DFT results

Within r2SCAN meta-GGA, rhombohedral MnCo$_5$Ga$_4$ in R-3m (remark: the magnetic order is undecided) is found to have a max. atomic moment of 3.28 μ_B, a μ_0M_s of 0.00 T, a Fermi-level spin polarization magnitude of 0.00 % and an energy change from FM to the most stable non-FM ordering of -1 meV per magnetic atom.

monoclinic V$_3$O$_7$ in C2/c was studied in r²SCAN+U (remark: the magnetic order is undecided), where its max. atomic moment equals 0.71 μ_B, its μ_0M_s equals 0.10 T and its energy change from FM to the most stable non-FM ordering equals 0.0 meV per magnetic atom.

Within r2SCAN meta-GGA, V8Ru in R-3 (remark: the magnetic order is undecided) is found to have a max. atomic moment of 0.20 μ_B, a μ_0M_s of 0.06 T and a Fermi-level spin polarization magnitude of 9 %.

CrO(PO4) in P4/n was studied in r²SCAN+rVV10, where its max. atomic moment equals 0.79 μ_B, its μ_0M_s equals 0.15 T and its energy change from FM to the most stable non-FM ordering equals 1 meV per magnetic atom.

orthorhombic Ba$_2$U$_2$O$_7$ in Imma was studied in r2SCAN meta-GGA (remark: the magnetic order is undecided), where its max. atomic moment equals 0.89 μ_B, its μ_0M_s equals 0.00 T and its energy change from FM to the most stable non-FM ordering equals -3 meV per magnetic atom.

Sc3CrO6 in R-3 was studied in r²SCAN+U (remark: the magnetic order is undecided), where its max. atomic moment equals 2.46 μ_B, its μ_0M_s equals 0.31 T and its energy change from FM to the most stable non-FM ordering equals 0.0 meV per magnetic atom.

Within r²SCAN+U, triclinic Mg$_3$Fe$_4$V$_6$O$_{24}$ in P-1 is found to have a max. atomic moment of 3.96 μ_B, a μ_0M_s of 0.00 T and an energy change from FM to the most stable non-FM ordering of -12 meV per magnetic atom.

orthorhombic NaCaMnO$_4$ in Cmcm was studied in r²SCAN+U, where its max. atomic moment equals 1.51 μ_B, its μ_0M_s equals 0.00 T and its energy change from FM to the most stable non-FM ordering equals -1 meV per magnetic atom.

Within r²SCAN+U, rhombohedral Zn$_2$Al$_3$CrO$_8$ in R-3m is found to have a max. atomic moment of 2.45 μ_B, a μ_0M_s of 0.00 T and an energy change from FM to the most stable non-FM ordering of -2 meV per magnetic atom.

Within r2SCAN meta-GGA, Mn3FeGe2 in Ibam is found to have a max. atomic moment of 3.73 μ_B, a μ_0M_s of 0.00 T, a Fermi-level spin polarization magnitude of 0.00 % and an energy change from FM to the most stable non-FM ordering of -19 meV per magnetic atom.

Within r²SCAN+rVV10, monoclinic Mo$_4$O$_4$(PO$_4$)$_5$ in Cc (remark: the magnetic order is undecided) is found to have a max. atomic moment of 0.32 μ_B, a μ_0M_s of 0.02 T and an energy change from FM to the most stable non-FM ordering of 1 meV per magnetic atom.

rhombohedral Mn$_3$CoSi$_4$ in R3 was studied in r2SCAN meta-GGA, where its max. atomic moment equals 2.10 μ_B, its μ_0M_s equals 0.79 T, its Fermi-level spin polarization magnitude equals 58 % and its energy change from FM to the most stable non-FM ordering equals 34 meV per magnetic atom.

FeCo7 in Im-3m was studied in revTPSS, where its max. atomic moment equals 2.71 μ_B, its μ_0M_s equals 2.06 T, its Fermi-level spin polarization magnitude equals 75 % and its energy change from FM to the most stable non-FM ordering equals 160 meV per magnetic atom.

Cu2PS4 in I-4 was studied in r2SCAN meta-GGA, where its max. atomic moment equals 0.19 μ_B, its μ_0M_s equals 0.07 T, its Fermi-level spin polarization magnitude equals 53 % and its energy change from FM to the most stable non-FM ordering equals 7 meV per magnetic atom.

Within r2SCAN meta-GGA, tetragonal Al8Mn4Ce in I4/mmm, #139 is found to have a max. atomic moment of 2.89 μ_B, a μ_0M_s of 0.00 T and a Fermi-level spin polarization magnitude of 0.00 %.

monoclinic Li$_2$Ni$_2$GaAlO$_6$ in C2 was studied in r²SCAN+U, where its max. atomic moment equals 1.68 μ_B, its μ_0M_s equals 0.00 T and its energy change from FM to the most stable non-FM ordering equals -42 meV per magnetic atom.